Q: What does r²SCAN+rVV10 give for Ba4In2Te2Se5 [P4/mbm]?
A: The crystallographic density D_x is 5.65 g/cm3, the E_hull (compound itself excluded from the hull) is -13 meV atom⁻¹ and the cohesive energy is 4.24 eV per atom.

Q: What does r²SCAN give for HfIr intermetallic [No. 11]?
A: The crystallographic density D_x is 17.45 g/cm3, the E_hull (compound itself excluded from the hull) is 50 meV atom⁻¹, the cohesive energy is 7.75 eV per atom and the electronic density of states at the Fermi level N(E_F) is 0.42 per eV per atom.

Q: What does r²SCAN give for AlV₄SiC₂ [No. 187]?
A: The crystallographic density D_x is 5.10 g/cm3, the E_hull (compound itself excluded from the hull) is 29 meV atom⁻¹, the cohesive energy is 5.85 eV per atom and the electronic density of states at the Fermi level N(E_F) is 0.45 per eV per atom.

Q: What does r²SCAN+rVV10 give for MgZn2Se3 [Cc]?
A: The crystallographic density D_x is 4.60 g/cm3, the E_hull (compound itself excluded from the hull) is 20 meV atom⁻¹ and the cohesive energy is 3.24 eV per atom.

Q: What does r²SCAN+rVV10 give for HgAg₂SiSeS₃ [No. 8]?
A: The crystallographic density D_x is 5.68 g/cm3, the E_hull (compound itself excluded from the hull) is 35 meV atom⁻¹ and the cohesive energy is 3.35 eV per atom.

Task: estimate the r²SCAN result for InRb₂Ge₄As₇ [No. 8].
Answer: crystallographic density D_x 4.54 g/cm3, E_hull (compound itself excluded from the hull) 38 meV atom⁻¹, cohesive energy 3.09 eV per atom and electronic density of states at the Fermi level N(E_F) 0.08 per eV per atom

Task: estimate the r²SCAN result for Hf3TiIn2C2 [P3m1].
Answer: crystallographic density D_x 10.23 g/cm3, E_hull (compound itself excluded from the hull) 16 meV atom⁻¹, cohesive energy 6.27 eV per atom and electronic density of states at the Fermi level N(E_F) 0.25 per eV per atom

Task: estimate the r²SCAN result for BaPt2Ga3 [Cmcm].
Answer: crystallographic density D_x 10.21 g/cm3, E_hull (compound itself excluded from the hull) 34 meV atom⁻¹, cohesive energy 4.44 eV per atom and electronic density of states at the Fermi level N(E_F) 0.37 per eV per atom

Q: What does r²SCAN give for calcium zinc oxide (Ca₅ZnO₆) [No. 12]?
A: The crystallographic density D_x is 3.84 g/cm3, the E_hull (compound itself excluded from the hull) is 57 meV atom⁻¹ and the cohesive energy is 5.30 eV per atom.

Task: estimate the r²SCAN+rVV10 result for Sc₄As₃S [No. 166].
Answer: crystallographic density D_x 4.61 g/cm3, E_hull (compound itself excluded from the hull) 12 meV atom⁻¹, cohesive energy 5.40 eV per atom and electronic density of states at the Fermi level N(E_F) 0.24 per eV per atom

Q: What does r²SCAN+rVV10 give for lanthanum gold chloride (La₄AuCl₃) [No. 139]?
A: The crystallographic density D_x is 6.73 g/cm3, the E_hull (compound itself excluded from the hull) is -19 meV atom⁻¹, the cohesive energy is 4.79 eV per atom and the electronic density of states at the Fermi level N(E_F) is 0.50 per eV per atom.

Q: What does r²SCAN+U give for GdMo5O8 [P21/c]?
A: The crystallographic density D_x is 7.15 g/cm3 and the E_hull (compound itself excluded from the hull) is 200 meV atom⁻¹.